DFT results

compound  symmetry  case  functional  remark  result
otherwise H-covered Si(110)  -  band of the bend of SiH bonded to Ge and two Si (4 modes per cell) at the reacting site after the step Si2H6(g) → Si2H5* + H* (at two bonded surface atoms (bare Si and bare Ge)), 1.3 nm² cell  rev-vdW-DF2  the product may have lower forms  intensity-weighted harmonic frequency ΣI_iω_i/ΣI_i 606 cm^-1
non-crystalline In-Ga oxide of metal composition In:Ga = 1:5  -  O atom (bonded to 3 Ga; 1.75 Å from the defect) at an O vacancy holding two H (charge +2; as one H on metal and a hydroxyl; the missing O was bonded to 3 Ga; nearest metals Ga at 1.9 Å, Ga at 2.2 Å, Ga at 2.3 Å, In at 3.5 Å and Ga at 3.7 Å)  LAK on r²SCAN geometries  such values missed their lab check; a learned potential made the glass  C_Q(¹⁷O) 5.37 MHz
near-interfacial V_O defect with one H atom added, a-Al2O3 on a-SiO2  -  at a depth of 2.1 Å in amorphous Al2O3 from interface 1  HISS  one site in one model; an unsure charge correction; a lower structure may be missing; the passivant doesn't stay bonded at the defect; its depth differs with its charge; not checked against measurements  dissociation energy for release of a free H atom, defect charge q = +2 in both initial and final states 0.22 eV; binding energy of H relative to a free H atom (positive if bound), Fermi level at the VBM of amorphous Al2O3 4.58 eV
free-standing (001) slab of antipolar orthorhombic (Pbca) ZrO2 with 6 cation layers  -  indexed on a 10.1 × 5.3 × 5.1 Å cell, bare, doped with 2 N for O and 1 O vacancy per 53 Å² cell, dopants in the outermost cation layer  PBEsol on r²SCAN+rVV10 geometries  not checked against measurements; includes a lasting rearrangement of the host  N solution energy E_sol (NH3 as source, H2O as by-product) 2.234 eV per N; vacuum-level offset of the doped film minus that of the undoped film (dopant-side face relative to the opposite face) 0.31 eV
surface reaction CH2N(ads) → CH2(ads) + N(ads) on ScSi(010) with mixed Sc/Si termination (c < a < b)  -  -  RPBE//rev-vdW-DF2  -  activation energy from the adsorbed reactant 1.43 eV
free-standing single-layer graphene  -  one impact of a neutral 25 eV Ar atom, at normal incidence, lateral offsets 0.76 Å and 0.86 Å from two C atoms at the top, surface at 0 K, at F_max on the projectile  RPBE on r²SCAN geometries  not checked against measurements; one trajectory, not a mean  potential energy V (zero for the slab at rest with the projectile far away) 13.75 eV
α-cristobalite SiO2(101) with 4.9 × 10¹⁴ Cl atoms/cm²  -  one impact of a neutral 25 eV Ar atom, incident along the surface normal, on a trajectory passing 1.52 Å from the Cl atom 1.5 Å above the top and 1.48 Å from the Si atom 0.5 Å below the top, substrate at 0 K  PBEsol on r²SCAN geometries  not checked against measurements; one trajectory, not a mean  net energy change after the Ar impact: relaxed slab with the Ar plus whatever left it at rest, minus pristine slab plus free Ar 1.71 eV
Al3Hf  I4/mmm  free-standing 0.81 nm thick (101) film, D022 structure, 9 atomic layers, both faces Al-terminated and cut 0.90 Å above the next Al layer, 300 K, current along [1-1-1]  RPBE on rescaled r²SCAN geometries  not checked against measurements; partly reconstructed from the ideal cut  ballistic conductance per unit width at E − EF = -0.2 eV 4.47 G₀/nm; ballistic conductance per unit width at E − EF = -0.1 eV 3.49 G₀/nm; ballistic conductance per unit width at E − EF = +0.1 eV 3.24 G₀/nm; ballistic conductance per unit width at E − EF = +0.2 eV 4.28 G₀/nm